At the r2SCAN meta-GGA level, SiC3 in P-4m2, #115 (remark: doubtful: the cell and its end members may not have kept one structure) shows a mixing energy relative to C and Si in the Fd-3m structure of 391.4 meV per atom.
At the GGA-PBEsol level, the (010) surface of CoNiSi2 in Pmc21, #26 (17.2 Å film) shows a vacuum work function of 4.26 eV.